Simulation summary

Zn<sub>20</sub>BeS<sub>20</sub> (P1) / r2SCAN / K<sub>0</sub>: 70 GPa
Cs5As3O10 (P41212) / r2SCAN+rVV10 / K<sub>0</sub>: 31 GPa
BiAlWO<sub>6</sub> (P31c) / r2SCAN / K<sub>0</sub>: 90 GPa
wurtz-stannite Cu<sub>2</sub>MgSiSe<sub>4</sub> / r2SCAN / K<sub>0</sub>: 65 GPa
brannerite-type MgV2O6 (C2/m) / r2SCAN+rVV10 / K<sub>0</sub>: 93 GPa
Al<sub>2</sub>CS (P-4m2) / r2SCAN / K<sub>0</sub>: 122 GPa
Ru4Pt3 (I4/mmm) / r2SCAN / K<sub>0</sub>: 302 GPa
HfMnGe (Pnma) / r2SCAN / K<sub>0</sub>: 129 GPa
Mo<sub>6</sub>Os (C2/m) / r2SCAN / K<sub>0</sub>: 287 GPa
SnGe2O4 (Pbam) / r2SCAN / K<sub>0</sub>: 78 GPa
LiPt (P-6m2) / PBEsol / K<sub>0</sub>: 128 GPa
BiCuO<sub>2</sub> (P2<sub>1</sub>/m) / r2SCAN+U / K<sub>0</sub>: 42 GPa
Ca<sub>2</sub>PbZrO<sub>6</sub> (P-1) / r2SCAN / K<sub>0</sub>: 126 GPa
CoNi2Ir5 (P-4m2) / r2SCAN / K<sub>0</sub>: 301 GPa
YCu<sub>2</sub>Al<sub>5</sub> (Immm) / r2SCAN / K<sub>0</sub>: 102 GPa
ordered Mg<sub>0.25</sub>Hg<sub>0.5</sub>Zn<sub>0.25</sub>Se (I-4) / r2SCAN+rVV10 / K<sub>0</sub>: 56 GPa
ordered MgTe<sub>0.2</sub>Se<sub>0.8</sub> (I4/m) / r2SCAN+rVV10 / K<sub>0</sub>: 64 GPa
MgSc<sub>2</sub>Te<sub>4</sub> (Pnma) / r2SCAN+rVV10 / K<sub>0</sub>: 47 GPa
NaTlCaLu<sub>4</sub>O<sub>8</sub> (P2/c) / r2SCAN / K<sub>0</sub>: 82 GPa
Sc2GeSe (I41/amd) / r2SCAN / K<sub>0</sub>: 82 GPa
SrZn<sub>3</sub>O<sub>4</sub> (Cmc2<sub>1</sub>) / r2SCAN+rVV10 / K<sub>0</sub>: 123 GPa
AgNb<sub>2</sub>Se<sub>4</sub> (Cmcm) / r2SCAN / K<sub>0</sub>: 62 GPa
Hf<sub>3</sub>GaGe<sub>3</sub>SiTe (I-4m2) / r2SCAN+rVV10 / K<sub>0</sub>: 72 GPa
Cs2SnTe3 (Cmce) / r2SCAN+rVV10 / K<sub>0</sub>: 16 GPa
Zr<sub>7</sub>N<sub>9</sub> (C2/m) / r2SCAN / K<sub>0</sub>: 239 GPa
Ba<sub>2</sub>Ta<sub>2</sub>O<sub>7</sub> (Cmcm) / r2SCAN / K<sub>0</sub>: 109 GPa
CuMnTiO4 (Imma) / r2SCAN+U / K<sub>0</sub>: 158 GPa
Li<sub>2</sub>Ca<sub>2</sub>SiTe (Pmc2<sub>1</sub>) / r2SCAN / K<sub>0</sub>: 34 GPa
LiCu<sub>3</sub>SiTe<sub>2</sub>Se<sub>2</sub> (Pnma) / r2SCAN / K<sub>0</sub>: 41 GPa
Fe<sub>2</sub>NiSi<sub>3</sub> (Cmmm) / r2SCAN / K<sub>0</sub>: 224 GPa
Cu2MgGeO4 (Pc) / r2SCAN / K<sub>0</sub>: 102 GPa
Y<sub>3</sub>Pt<sub>4</sub>Ge<sub>6</sub> (P2<sub>1</sub>/m) / r2SCAN / K<sub>0</sub>: 130 GPa